Computed values

[PBEsol on HSE06 geometries] rutile O2Sn (P4_2/mnm), indium-on-tin substitution (In_Sn), charge +1, spin 1, about C2v symmetry, nucleus: Sn with 6 O at 2.05 to 2.08 Å, 3.64 Å from the atom with the most spin, mean of 4 alike (remark: not a gapped ground state in this method; the isotropic part lacks core polarization): ¹¹⁹Sn isotropic hyperfine parameter = 18.4 MHz, A_dip(¹¹⁹Sn) (A∥ = A_iso + 2A_dip) = -0.43 MHz